Computed values

Formula	Space group	System	Method	Electron affinity [eV]
N2SI2	P21/c, monoclinic	nanosheet, 1 ML	HSE06+D3(BJ)	3.44